Calculated properties

Compound  Space group  Method  Lowest optical phonon at the zone centre (negative if imaginary) [cm⁻¹]
ZnHg4Se4Te  Imm2  PET-OMAD-S (machine-learned potential)  14.21
Ni2Cu7  P-31m  EAM (force field)  96.47
scandium sesquiselenide  R-3m  SevenNet-0+D3(BJ) (machine-learned potential)  64.19
Cr3B2  P4/mbm  DFT (PBEsol)  223.7
Ag3Au8  C2/m  PET-OMat-S (machine-learned potential)  35.05
LaRhNiSnSb  P4/nmm  DFT (PBEsol)  65.23
CuPd8Ge2  Immm  PET-OMat-S (machine-learned potential)  77.53
AgRh2Y3  P4/mmm  DFT (PBEsol)  59.58
NiPd3PtFe5  P4mm  PET-OMat-S (machine-learned potential)  50.39
MoW4S7Se3  Cm  PET-OMat-S+D3(BJ) (machine-learned potential)  54.98
K2HgGeSe4  I-42m  DFT (PBEsol)  36.82
Y3PtIn3Sn2  P-62m  DFT (PBEsol)  71.10
Sr3CaZn2  P4/mmm  DFT (PBEsol)  49.12
MnCoCdSi  P4mm  DFT (PBEsol)  110.8
CuFeHf2  P4/mmm  DFT (PBEsol)  78.82
CdSnBi2  I-42d  DFT (PBEsol)  11.68
Cu2Pd5Hf  I4/mmm  DFT (PBEsol)  109.1
BiYLaTe  R3m  DFT (PBEsol)  101.6
AlCuIrTi  F-43m  PET-OMAD-S (machine-learned potential)  107.1
AuAgFr2Cl6  I4/mmm  DFT (PBEsol)  32.41
In3NiCa3Ge2  P-62m  DFT (PBEsol)  77.89
CuPt4  I4/m  MACE-MPA-0 (machine-learned potential)  82.43
Al2Ni2Y  I4/mmm  DFT (PBEsol)  80.22
Ga2AgLa2  P4/mbm  PET-OMAD-S (machine-learned potential)  37.44
Pt3Au2  R-3m  PET-OMat-S (machine-learned potential)  26.83
InSb3S6  Cmc21  rVV10  20.74
Ta2Fe3Co  P63/mmc  DFT (PBEsol)  68.71
MnHf3N  Cmcm  DFT (PBEsol)  83.40
HgCu2GeSSe3  Cm  PET-MAD-S 1.6 (machine-learned potential)  39.21
Pd3Ta  Pmmn  DFT (PBEsol)  99.47
Al8Si  I4/mmm  DFT (PBEsol)  126.2
PtPd2Te3Se3  P3m1  DFT (PBEsol)  36.71